DFT results

r2SCAN+rVV10 predicts that Hf₀.₅Zr₀.₅O₂ in the tetragonal P42/nmc phase with 37.5% tin substitution on the cation sublattice (cell and ions relaxed to zero stress, single Sn₁₂Hf₁₀Zr₁₀O₆₄ SQS cell) has an effective coordination of Sn atoms of 5.7, a mean bond length at Sn sites of 2.062 angstrom, an effective coordination of Hf atoms of 5.9, a mean bond length at Hf sites of 2.105 angstrom, an effective coordination of Zr atoms of 6.2 and a mean bond length at Zr sites of 2.137 angstrom. r2SCAN+rVV10 predicts that tetragonal (P42/nmc) HfO₂ doped with Sn on 6.25% of the cation sites, plus uncompensated vacancies on 3.12% of the O sites (cell and ions relaxed to zero stress, single Hf₃₀Sn₂O₆₂ SQS cell) has an effective coordination of Sn atoms of 4.1, a mean bond length at Sn sites of 2.177 angstrom, an effective coordination of Hf atoms of 6.4, a mean bond length at Hf sites of 2.126 angstrom, an effective coordination of O atoms of 3.3 and a mean bond length at O sites of 2.129 angstrom. r2SCAN+rVV10 gives Sn-doped polar orthorhombic ZrO₂ (Pca2₁) with Sn on 12.5% of cation sites (cell and ions relaxed to zero stress, single Zr₂₈Sn₄O₆₄ SQS cell) an effective coordination of Sn atoms of 6.3, a mean bond length at Sn sites of 2.106 angstrom, an effective coordination of Zr atoms of 6.7, a mean bond length at Zr sites of 2.144 angstrom, an effective coordination of O atoms of 3.4 and a mean bond length at O sites of 2.139 angstrom. r2SCAN+rVV10 gives monoclinic Hf₀.₅Zr₀.₅O₂ (P21/c) with 6.25% of its metal sites occupied by Sn and 3.12% of its O sites empty, the vacancies being uncompensated (cell and ions relaxed to zero stress, single Hf₁₅Zr₁₅Sn₂O₆₂ SQS cell) an effective coordination of Sn atoms of 4.1, a mean bond length at Sn sites of 2.209 angstrom, an effective coordination of Hf atoms of 6.6, a mean bond length at Hf sites of 2.125 angstrom, an effective coordination of Zr atoms of 6.5 and a mean bond length at Zr sites of 2.134 angstrom. r2SCAN+rVV10 predicts that a (101) superlattice of rutile TiO2 and SnO2 (2 and 1 cation planes in turn, stress-free, space group P21/c) (remark: not checked against measurements; the rutile cell can't hold a distortion that may lower it) has a Sn-site ECoN of 6, a maximum atomic displacement of Sn relative to its ideal position of 0.00 angstrom and a maximum atomic displacement of O relative to its ideal position of 0.10 angstrom. r2SCAN+rVV10 gives ZrO₂ in the tetragonal P42/nmc phase with 6.25% tin substitution on the cation sublattice (cell and ions relaxed to zero stress, single Zr₃₀Sn₂O₆₄ SQS cell) an effective coordination of Sn atoms of 5.4, a mean bond length at Sn sites of 2.058 angstrom, an effective coordination of Zr atoms of 6.6, a mean bond length at Zr sites of 2.152 angstrom, an effective coordination of O atoms of 3.3 and a mean bond length at O sites of 2.146 angstrom. r2SCAN+rVV10 predicts that the P21/c monoclinic phase of ZrO₂ with Sn dopants occupying 3.12% of cation sites (cell and ions relaxed to zero stress, single Zr₃₁SnO₆₄ SQS cell) has an effective coordination of Sn atoms of 6.5, a mean bond length at Sn sites of 2.116 angstrom, an effective coordination of Zr atoms of 6.7, a mean bond length at Zr sites of 2.142 angstrom, an effective coordination of O atoms of 3.4 and a mean bond length at O sites of 2.142 angstrom.